First-principles data

| Compound | System | Theory | Remark | Total reaction energy per atom removed [eV] |
|---|---|---|---|---|
| fluorinated m-ZrO₂(-111) with 18.0 F/nm² | reaction Zr* + 4 F* + DME(g) → Zr vacancy + ZrF4(DME)(g) (DME = 1,2-dimethoxyethane) at a top Zr atom (originally bonded to 6 F; already out on the surface, 6.4 Å from its lattice site), for a reconstructed variant of the surface, lateral cell area 1.33 nm² | rev-vdW-DF2//r²SCAN+rVV10 | not checked against measurements; the surface has many rebuilt forms, and lower ones may exist; the surface is metastable, as it has a lower form | 0.83 |